When Cl on O's site next to a vacancy of O in Cu2O (Pn-3m) (charge +1, atom: Cu with 1 Cl at 2.28 Å and 3 Cu at 2.38 to 2.39 Å, 1.2 Å from the defect) is calculated with r2SCAN ΔSCF (remark: such values missed their lab check, which had only other elements), the Cu 2p core-level shift relative to the perfect crystal is 0.85 eV, the initial-state Cu 2p binding-energy shift with respect to the pristine crystal is 0.54 eV and the final-state contribution to the Cu 2p core-level shift relative to the perfect crystal is 0.31 eV. When the Cu-Al pair (Cu$_{i}$–Al$_{Si}$) in elemental silicon (Si) (charge 0, atom: Cu with 1 Al at 2.37 Å and 9 Si at 2.48 to 2.85 Å, part of the defect) is calculated with r2SCAN ΔSCF (remark: such values missed their lab check, which had only other elements; one k-point can split like atoms by about 0.3 eV), the Cu 2p binding energy minus that of interstitial copper in charge state +1 is -0.56 eV, the initial-state term of ΔE$_{B}$(Cu 2p) (reference: interstitial Cu, defect charge +1) is -0.56 eV and the final-state component of the Cu 2p CLS (vs. Cu_i with q = +1) is 0.00 eV. We ran HSE06 ΔSCF on r2SCAN geometries on N on O's site next to interstitial Cu in alpha-quartz SiO2 (P3221) (charge 0, atom: Cu with 1 N at 1.84 Å and 1 O at 1.91 Å, part of the defect) (remark: such values missed their lab check, which had only other elements) and found that its Cu 2p binding energy minus that of interstitial copper in charge state +1 is -1.29 eV. We ran r2SCAN ΔSCF on the Cu interstitial (Cu$_{i}$) in 4H-carborundum (4H polytype, charge +1, atom: Cu with 4 C at 1.96 to 1.97 Å and 6 Si at 2.30 Å, part of the defect) (remark: such values missed their lab check, which had only other elements) and found that its Cu 2p core-level shift with respect to Cu_Si in the -3 charge state is 4.82 eV, its initial-state component of the Cu 2p XPS chemical shift, referenced to copper substituting for silicon in the -3 charge state is 4.47 eV and its core-hole screening contribution to the Cu 2p binding-energy shift with respect to substitutional Cu_Si with charge -3 is 0.35 eV.